TaNiB [Cmcm] | r2SCAN+rVV10 | electronic density of states near the Fermi level (within about 0.2 eV): 0.322 states/eV per atom
ordered TlBr0.8I0.2 [C2/m, monoclinic], under biaxial strain of -1.5% in the (001) plane | DFT-HSE06 | theoretical band gap Eg: 2.7 eV
cubic double perovskite Sr2CrNbO6, AFM, alternating (001) planes | DFT-PBEsol | cell volume per atom: 12 Å^3/atom
Ir2CoAl2 [I4/mmm, tetragonal] | TASK | electronic density of states near the Fermi level (within about 0.2 eV): 0.752 states/eV per atom | spin polarization around the Fermi energy: -56.60 % | largest atomic spin magnetic moment: 2.198 Bohr magnetons
B2CSe [I-42d, tetragonal] | SevenNet-0 (machine-learned potential) | elastic stiffness constant C44: 147.8 GPa | Poisson's ratio νH in the Hill approximation: 0.246 | polycrystalline longitudinal sound velocity: 8.132 km/s | transverse acoustic velocity vT in polycrystalline form: 4.717 km/s | Debye temperature (elastic): 724.9 K
Al3B4N7 [R3m, rhombohedral], ε_[11-20] = -0.5%, uniaxial | DFT-r2SCAN | lattice parameter c: 48.27 Å | volumetric mass density: 3.365 g/cm3 | mean nearest-neighbour distance: 1.617 Å | shortest B–neighbor distance in the first coordination shell: 1.520 Å | maximum first-shell B–neighbour separation r_max: 1.717 Å | mean strain normal to the load axis: 0.116 %
ordered La3Ga0.75Al0.25 [P4/mmm, tetragonal] | HSE12+SOC | electronic density of states near the Fermi level (within about 0.4 eV): 0.895 states/eV per atom
SnSeO [P31, trigonal] | DFT-HSE06 | theoretical band gap Eg: 2.1 eV